Calculated properties

* Ge (Fd-3m) with Al on 1.85% of the Ge sites (8.1×10²⁰ cm⁻³), periodic array of neutral dopants, at the undoped r2SCAN lattice, no spin-orbit coupling, conduction band edge taken at L: TASK on r²SCAN geometries (remark: not checked against measurements) Γ-valley offset from the conduction band edge in the undoped material -0.077 eV, Γ-valley energy relative to the conduction band edge (doped minus undoped) 0.021 eV, CBM-referenced energy of the pristine host's conduction valley at 0.81 of the Γ→X path 0.439 eV, dopant-induced change in the offset from the band edge of the conduction valley at 0.81 of the Γ–X line -0.029 eV
* boron-doped germanium (Fd-3m) with a substitutional dopant concentration of 8.1×10²⁰ cm⁻³ (1.85 at.%), regularly spaced neutral dopants, constrained to the pristine r2SCAN cell, no SO coupling, CBM assigned to the L point: r²SCAN (remark: not checked against measurements) Γ-valley offset from the conduction band edge in the undoped material -0.062 eV, Γ-valley energy relative to the conduction band edge (doped minus undoped) -0.005 eV, CBM-referenced energy of the pristine host's conduction valley at 0.81 of the Γ→X path 0.346 eV, dopant-induced change in the offset from the band edge of the conduction valley at 0.81 of the Γ–X line 0.007 eV
* phosphorus-doped germanium (Fd-3m) with a substitutional dopant concentration of 2.0×10²⁰ cm⁻³ (0.463 at.%), regularly spaced neutral dopants, constrained to the pristine r2SCAN cell, no SO coupling, CBM assigned to the L point: TASK on r²SCAN geometries (remark: not checked against measurements) Γ-valley offset from the conduction band edge in the undoped material -0.077 eV, Γ-valley energy relative to the conduction band edge (doped minus undoped) -0.028 eV, CBM-referenced energy of the pristine host's conduction valley at 0.81 of the Γ→X path 0.439 eV, dopant-induced change in the offset from the band edge of the conduction valley at 0.81 of the Γ–X line -0.005 eV